{"formula": "FeLa3O6", "sg": "Cmc2_1", "xc": "r2SCAN meta-GGA", "onset of strong absorption (10 per μm) [eV]": 3.576, "reflectance at 589 nm [%]": 13.80, "refractive index at 589 nm": 2.182, "extinction coefficient at 589 nm": 0.000, "refractive index at 193 nm": 2.349, "extinction coefficient at 193 nm": 0.995}
{"formula": "AgGaKFrCl6", "sg": "F-43m", "xc": "DFT (PBEsol)", "onset of strong absorption (10 per μm) [eV]": 2.926, "reflectance at 589 nm [%]": 14.74, "refractive index at 589 nm": 2.230, "extinction coefficient at 589 nm": 0.169, "refractive index at 193 nm": 2.104, "extinction coefficient at 193 nm": 0.619}
{"formula": "Cs2SnCl4I2", "sg": "I4/mmm", "xc": "DD-r²SCANH", "onset of strong absorption (10 per μm) [eV]": 4.591, "reflectance at 589 nm [%]": 8.034, "refractive index at 589 nm": 1.791, "extinction coefficient at 589 nm": 0.000, "refractive index at 193 nm": 1.990, "extinction coefficient at 193 nm": 0.041}
{"formula": "MoCaO4", "sg": "P4/nbm", "xc": "HSE06 hybrid DFT", "onset of strong absorption (10 per μm) [eV]": 5.366, "reflectance at 589 nm [%]": 11.78, "refractive index at 589 nm": 2.045, "extinction coefficient at 589 nm": 0.000, "refractive index at 193 nm": 2.427, "lab value": "MoCaO4 (powellite, tetragonal, I41/a): refractive index = 1.974 (at 589 nm)"}
{"formula": "HgBrI", "sg": "Cmc2_1", "xc": "DD-RSH-CAM", "onset of strong absorption (10 per μm) [eV]": 4.744, "reflectance at 589 nm [%]": 12.19, "refractive index at 589 nm": 2.073, "extinction coefficient at 589 nm": 0.000, "refractive index at 193 nm": 2.572, "extinction coefficient at 193 nm": 0.673}
{"formula": "InSeO3F", "sg": "P-1", "case": "lattice fixed to that of ScSeO3F", "xc": "HSE06 hybrid DFT", "onset of strong absorption (10 per μm) [eV]": 5.530, "reflectance at 589 nm [%]": 9.014, "refractive index at 589 nm": 1.858, "extinction coefficient at 589 nm": 0.000, "refractive index at 193 nm": 2.400, "extinction coefficient at 193 nm": 0.725}
{"formula": "ZrHfSi2C4", "sg": "P3m1", "xc": "HSE06 hybrid DFT", "onset of strong absorption (10 per μm) [eV]": 1.558, "reflectance at 589 nm [%]": 35.61, "refractive index at 589 nm": 3.335, "extinction coefficient at 589 nm": 1.388, "refractive index at 193 nm": 2.770, "extinction coefficient at 193 nm": 2.036}
{"formula": "ordered Si0.5Ge0.5", "sg": "P-4m2", "case": "(100) in-plane biaxial strain of +1%", "xc": "DFT (PBEsol)", "onset of strong absorption (10 per μm) [eV]": 1.778, "reflectance at 589 nm [%]": 47.92, "refractive index at 589 nm": 5.141, "extinction coefficient at 589 nm": 1.333, "refractive index at 193 nm": 0.705, "extinction coefficient at 193 nm": 2.551}
{"formula": "4H-SnS2", "case": "+1% axial strain in the [11-20] direction", "xc": "r2SCAN meta-GGA", "onset of strong absorption (10 per μm) [eV]": 3.064, "reflectance at 589 nm [%]": 24.12, "refractive index at 589 nm": 2.930, "extinction coefficient at 589 nm": 0.014, "refractive index at 193 nm": 2.558, "extinction coefficient at 193 nm": 2.255, "lab value": "unstrained SnS2 (P-3m1): refractive index = 2.85 (in the basal plane)"}
{"formula": "InYS3", "sg": "Cmc2_1", "xc": "HSE06+D3(BJ)", "onset of strong absorption (10 per μm) [eV]": 3.863, "reflectance at 589 nm [%]": 17.55, "refractive index at 589 nm": 2.442, "extinction coefficient at 589 nm": 0.000, "refractive index at 193 nm": 2.206, "extinction coefficient at 193 nm": 1.383}
{"formula": "CuCN", "sg": "P6mm", "xc": "r²SCAN+D3(BJ)", "remark": "doubtful: it relaxed to a cell whose proportions differ from the given one's by over 8%", "onset of strong absorption (10 per μm) [eV]": 2.067, "reflectance at 589 nm [%]": 22.90, "refractive index at 589 nm": 2.735, "extinction coefficient at 589 nm": 0.490, "refractive index at 193 nm": 1.813, "extinction coefficient at 193 nm": 0.882, "lab value": "CuCN (phase not stated): refractive index = 2.07 (at 589 nm, greatest principal value)"}
{"formula": "CdCu2SiTe4", "sg": "Aem2", "xc": "DFT (PBEsol)", "onset of strong absorption (10 per μm) [eV]": 1.196, "reflectance at 589 nm [%]": 37.45, "refractive index at 589 nm": 3.798, "extinction coefficient at 589 nm": 1.126, "refractive index at 193 nm": 1.440, "extinction coefficient at 193 nm": 2.232}
{"formula": "Al2In3PSb4", "sg": "C2", "xc": "r2SCAN meta-GGA", "onset of strong absorption (10 per μm) [eV]": 1.905, "reflectance at 589 nm [%]": 43.67, "refractive index at 589 nm": 4.642, "extinction coefficient at 589 nm": 1.063, "refractive index at 193 nm": 0.883, "extinction coefficient at 193 nm": 2.273}
{"formula": "CdNa2Br4", "sg": "Cmmm", "case": "-0.75% axial strain in the [001] direction", "xc": "Hartree-Fock", "onset of strong absorption (10 per μm) [eV]": 11.45, "reflectance at 589 nm [%]": 4.021, "refractive index at 589 nm": 1.502, "extinction coefficient at 589 nm": 0.000, "refractive index at 193 nm": 1.570, "extinction coefficient at 193 nm": 0.000}
{"formula": "Y2ScInO6", "sg": "R-3", "xc": "r2SCAN meta-GGA", "onset of strong absorption (10 per μm) [eV]": 5.506, "reflectance at 589 nm [%]": 11.76, "refractive index at 589 nm": 2.044, "extinction coefficient at 589 nm": 0.000, "refractive index at 193 nm": 2.783, "extinction coefficient at 193 nm": 1.027}
{"formula": "ordered Mg0.5Cd0.5Te", "sg": "Amm2", "case": "+3% axial strain in the [010] direction", "xc": "revM11", "onset of strong absorption (10 per μm) [eV]": 6.435, "reflectance at 589 nm [%]": 10.81, "refractive index at 589 nm": 1.980, "extinction coefficient at 589 nm": 0.000, "refractive index at 193 nm": 2.660, "extinction coefficient at 193 nm": 0.135}